DFT results

With rev-vdW-DF2, we obtain for the reaction Si3H8* → SiH3SiHSiH3* + H* on Si-terminated NbSi2(10-12) precovered with 9.1 Cl per nm² (1.53 nm² cell) (remark: this method missed its lab check on clean surfaces' barriers; the surface itself rearranges; the layer rearranges into a lower form than its reference; the layer rearranges into a higher form than its reference, and a lower one may exist; the layer has a lower arrangement that the search missed; the barrier may be too high, as the path starts above the reactants' lowest state; the search may have missed a lower arrangement of the layer; may include a further rebuilding of the surface) a reverse activation barrier from the separately adsorbed products of 1.97 eV.
Calculations on the transfer of one hydrogen atom from HCOOH* to the surface, leaving COOH*, on Ru(10-15) initially covered with 1.8 EtCp groups/nm² (slab area 1.69 × 10⁻¹⁴ cm² per cell) with r2SCAN+rVV10//rev-vdW-DF2 (remark: the same calculation in rev-vdW-DF2 missed its lab check on clean surfaces' barriers; the saddle is mainly another motion than the bond's breaking) yield a reverse activation barrier from the separately adsorbed products of 0.93 eV.